Computed values

HSE06 on r2SCAN+rVV10 geometries predicts that P42/nmc HfO$_{2}$ containing 12.5 cation% Gd, 6.25 cation% Ge and compensating vacancies on 3.12% of O sites (stress-free, one quasi-random Hf26Gd4Ge2O62 cell) (remark: the same calculation in r2SCAN+rVV10 missed its lab check; the tetragonal cell is distorted, and is tetragonal only on average) has an energy relative to the polar Pca21 phase of -39.1 meV per formula unit.